DFT results

## Ta4CoAl (P4/mcc), (101) surface, 7.8 Å film
hybrid DFT (HSE06) results
remark: doubtful: it includes the strain energy of another functional's geometry
surface energy per unit area: 2.84 J m⁻²

## PbSn5Te6 (C2/m), (010) surface, 20.1 Å film
DFT (r2SCAN) results
surface energy per unit area: 0.29 J m⁻²

## Y6GaSb2 (P31m), neutral Ga-on-Sb antisite, 27-atom host supercell, chemical potentials taken from the elemental phases
DFT (PBEsol) results
energy of formation: 1.39 eV

## CuBiSeTe (R-3m)
SevenNet-0+D3(BJ) (machine-learned potential) results
E_f: -0.20 eV atom⁻¹

## Sn2Te5 (C2/m), (100) facet, slab thickness = 17.5 Å
hybrid DFT (HSE06) results
average nearest-neighbour interatomic distance: 2.842 Å
film thickness measured between the outermost atomic centers: 15.24 Å
smallest interatomic separation: 2.781 Å

## WVS2Se2 (P1), neutral V vacancy (next to 1 S and 5 Se), 24-atom cell, from the pure elements
r²SCAN+SOC results
remark: doubtful: it includes the strain energy of another functional's geometry
energy of formation: 4.38 eV

## HfTiMoCo (F-43m)
DFT (PBEsol) results
remark: without LO-TO splitting
maximum zone-center phonon frequency (no LO-TO splitting): 241 cm^-1

## PtAu2Sn3 (R-3c)
DFT (LDA) results
density of states N(E) averaged over approximately E_F ± 0.4 eV: 0.386 states/eV per atom

## NbCoNiAl (F-43m), (110) surface, 8.3 Å film
DFT (PBEsol) results
calculated E_gap: 0.00 eV

## Cr4Ni (Fmmm), (010) surface, 3.9 Å film
HSE12 results
calculated E_gap: 0.00 eV

## Cd2Zn4S3Se3 (P3m1), neutral S vacancy (site 3 of 3), 48-atom cell
hybrid DFT (HSE06) results
calculated widest gap in the density of states around E_F: 1.904 eV
calculated energy gap between occupied and unoccupied states: 1.904 eV

## CuInS2, (010) film, about 8 Å thick (on the ordered crystal's own axes)
DFT (PBEsol) results
ionization energy: 5.19 eV

## Ga5N2As2Sb (R3m), (11-20) surface, 7.4 Å film
TM results
remark: doubtful: it includes the strain energy of another functional's geometry
surface energy per unit area: 0.14 J m⁻²

## CdSnZn2O4 (Pm), neutral Cd-on-Zn antisite (site 2 of 2), supercell of 32 atoms
r²SCAN+D3(BJ) results
remark: doubtful: a label or description may not fit the structure that was computed
calculated widest gap in the density of states around E_F: 0.801 eV
calculated energy gap between occupied and unoccupied states: 0.801 eV

## delafossite CuGaO2 (R-3m), Ag substituting for Cu, 14.3% Ag
hybrid DFT (HSE06) results
cell parameter a: 2.987 Å
cell length c: 17.38 Å
doped-site bond distance d_avg, averaged over the 2 nearest neighbours: 2.040 Å
per-atom volume change ΔV/V_0: 1.350 %

## BPSe4 (I-4)
TM results
electron band mass: 0.96 m₀